First-principles data

Compound & Space group & System & Functional & Remark & Work function Φ [eV] \\
\hline
Nb$_2$Si$_2$V & P4/mbm, No. 127 & (100)-oriented surface, 13.0 Å thick & r2SCAN+SOC & - & 4.21 \\
CaIrRuSi$_2$ & I$\bar{4}$m2, No. 119 & (100)-oriented surface, 4.1 Å thick & HSE12s & - & 4.26 \\
HfNb6Mo2 & - & (001) film, about 9 Å thick (on the ordered crystal's own axes), with Ti for the outermost Nb & MS-B86bl & - & 3.24 \\
AuInLu & P$\bar{6}$2m, No. 189 & (10$\bar{1}$0)-oriented surface, 20.0 Å thick & r2SCAN meta-GGA & - & 3.82 \\
aluminum chloride oxide (AlOCl) & - & neutral Al vacancy in a sheet, simulation box of 24 atoms & DFT (PBEsol) & doubtful & 7.76 \\
Al$_2$Ga$_3$P$_4$Sb & Imm2, No. 44 & (010)-oriented surface, 5.9 Å thick & MVS & doubtful & 5.10 \\
Ag$_3$Pt & - & film with its surfaces parallel to the (11$\bar{2}$0) planes, around 8 Å thick, {110} surface in the parent cubic setting, substitutional Cu on the outermost Ag sites & HSE06 hybrid DFT & - & 4.40 \\
TiMoSe4 & C2/m & sheet, 1 layer & r2SCAN+D3(BJ) & - & 5.80 \\
Hf2TaSSe5 & - & neutral Hf vacancy (next to 2 S and 4 Se) in a sheet, 27-atom cell & DFT (PBEsol) & - & 5.61 \\
GaGeMg$_4$Pt$_2$ & - & film with its surfaces parallel to the (11$\bar{2}$0) planes, thickness: approx. 11 Å, indexing: ordered cell, substitution: Cd for outermost Mg & DFT (PBEsol) & - & 4.51 \\
Au2AgAl & P4/mmm & (110) surface, 8.7 Å film & HISS & - & 4.62 \\
IrNbTiV & F$\bar{4}$3m, No. 216 & (110)-oriented surface, 10.9 Å thick & r2SCAN+SOC & - & 4.45 \\